gaseous IrFCl, name: chlorofluoroiridium by B2GP-PLYP-D3(BJ)//ωB97X-D3(BJ) (remark: the doublet is spin-contaminated, so the true gap may differ much) → electronic energy of the S = 1/2 state relative to the S = 3/2 state 0.55 eV
the gas-phase dissociative electron attachment e⁻ + NbI5 → NbI4 + I⁻ by B2GP-PLYP-D3(BJ)//ωB97X-D3(BJ) (remark: not checked against measurements) → thermodynamic threshold (T = 0 K) -1.17 eV
reaction Ta((CH3)3CN)(N(CH3)2)(NH3)* → Ta((CH3)3CN)(NH3)* + N(CH3)2* on N-terminated ε-TaN(10-11) by harmonic transition-state theory on r2SCAN+rVV10//rev-vdW-DF2 (remark: the same calculation in rev-vdW-DF2 missed its lab check on barriers) → decadic logarithm of the forward rate coefficient in s⁻¹ at 200 °C 3.7, decadic logarithm of the forward rate coefficient in s⁻¹ at 300 °C 5.4, decadic logarithm of the forward rate coefficient in s⁻¹ at 400 °C 6.7, base-10 logarithm of the per-site reverse rate constant in s⁻¹ at 300 °C and unit coverages 6.3
Ce-on-Hf substitutional defect at a head-to-tail 90° domain wall parallel to (011) in polar o-phase (Pca21) HfO2, a twin that exchanges b and c, by the operation (a,c,b), charge 0, defect at (0, 0, 0) of the non-polar parent's cell, one defect per 74 Å² of wall, wall moving with oxygen staying in its cation tetrahedron by r2SCAN+rVV10 (remark: not checked against measurements; the wall slides freely from some places) → overall DW propagation barrier across the defect site (easier direction) 0.161 eV, overall DW propagation barrier across the defect site (harder direction) 0.245 eV
Br-loss channel forming WBr⁻ in DEA to gaseous WBr2 by PBE0-D3(BJ)//ωB97X-D3(BJ) (remark: not checked against measurements; includes a large, rough spin-orbit shift; a ground state's spin is unsure) → thermodynamic threshold (T = 0 K) 2.48 eV
B2H6 on free-standing graphene, coverage 0.77 per nm², intact by r2SCAN+rVV10 → slab deformation energy 0.00 eV, adsorbate contribution to the deformation energy 0.00 eV, interaction energy of adsorbate and substrate frozen in their adsorbed geometries -0.24 eV, dispersion component of the adsorption energy from the nonlocal correlation functional -0.15 eV
bismuth-doped germanium (Fd-3m) with a substitutional dopant concentration of 6.8×10²⁰ cm⁻³ (1.56 at.%), periodic array of neutral dopants, at the undoped r2SCAN lattice, no spin-orbit coupling, conduction band edge taken at L by r²SCAN (remark: the same calculation in HSE06 missed its lab check; the band edge that is followed isn't the host's outermost in this method) → calculated E_g(charged) − E_g(neutral) for the undoped host with as many extra electrons in jellium -0.007 eV
amorphous Ga-Zn oxide (Ga:Zn = 1:1), O atom (bonded to 2 Ga and 1 Zn; 3.91 Å from the defect) at interstitial H (charge -1; as a hydroxyl; nearest metals Ga at 2.3 Å, Zn at 2.5 Å, Zn at 2.8 Å, Zn at 2.9 Å and Zn at 3.0 Å) by HSE06 on r2SCAN geometries (remark: such values missed their lab check; a learned potential made the glass; metals trap two of the electrons, and in HSE06 such forms are almost never as stable as charge +1; includes a lasting rearrangement of the glass) → ¹⁷O quadrupolar coupling constant C_Q 4.44 MHz
RhAl (rhodium aluminide) [Pm-3m], cleavage on the (100) plane, cut between atomic planes 1.49 Å apart, with Al outermost on one side and Rh on the other by PBEsol on rescaled r2SCAN geometries (remark: not checked against measurements; may be of another magnetic state) → Griffith work of fracture after relaxation in a 1×1 in-plane cell (both fracture surfaces together) 6.20 J m⁻², rigid W_sep (both faces together, unrelaxed) 6.56 J m⁻², σ_max of the rigid traction–separation curve (estimated at the r²SCAN peak position) 34.0 GPa
the reaction MoH(Cp)* → MoH* + (Cp)* on Si-terminated Mo3Si(110) by optB88-vdW//rev-vdW-DF2 (remark: this method puts whole depositions too far uphill) → energy of reaction with all species adsorbed separately 1.88 eV
the reaction Ru(tmm)* → Ru* + tmm* on Ru/Si-terminated CsCl-type RuSi(110), tmm: trimethylenemethane by r2SCAN+rVV10//rev-vdW-DF2 (remark: this method puts whole depositions too far uphill) → energy of reaction with all species adsorbed separately 0.77 eV
pair of neutral Na and Tc atoms in vacuum, lowest electronic state found, spin-unrestricted by scalar-relativistic Hartree-Fock (remark: unlike r2SCAN's) → N_α − N_β at R = 0.25 Å 2, N_α − N_β at R = 0.3 Å 2, N_α − N_β at R = 0.35 Å 2, N_α − N_β at R = 0.4 Å 2, N_α − N_β at R = 1.6 Å 4
PCl3 adsorbed on bare Ir(111), coverage 0.98 per nm², intact by rev-vdW-DF2 (remark: the same calculation in r2SCAN+rVV10 missed its lab check; at best metastable, as a reacted form is lower in r2SCAN+rVV10) → binding energy to the surface (negative if bound) -1.88 eV
LaSn2 [Cmmm], r2SCAN structure, axes a < c < b by PBEsol + Boltzmann transport with a constant mean free path (remark: the same calculation in r2SCAN missed its lab check) → weak-field ordinary Hall coefficient at 295 K with the magnetic field along the a axis 7.56 ×10⁻¹⁰ m³/C, ordinary R_H (B ∥ b, B → 0, 295 K) -3.25 ×10⁻¹⁰ m³/C, ordinary Hall coefficient R_0 in the low-field limit (T = 295 K, H ∥ c, negative for electrons) 1.69 ×10⁻¹⁰ m³/C, directionally averaged low-field Hall coefficient R_0 at T = 295 K 2.00 ×10⁻¹⁰ m³/C
gas-phase negative-ion formation process PCl + e⁻ → Cl⁻ + P by r2SCAN-D4//ωB97X-D3(BJ) (remark: not checked against measurements) → thermodynamic threshold (T = 0 K) -0.07 eV
Ca-doped wurtzite GaN with 6.25% cation substitution and compensating N vacancies on 2.08% of N sites, stress-free, one quasi-random Ga45Ca3N47 cell, single domain by r2SCAN+rVV10 (remark: this method missed its lab check) → piezoelectric coefficient d33 4.3 pm/V, piezoelectric coefficient d31 -1.9 pm/V, piezoelectric coefficient d15 -3.8 pm/V, effective d33,f of a film clamped by its substrate, along c 3.25 pm/V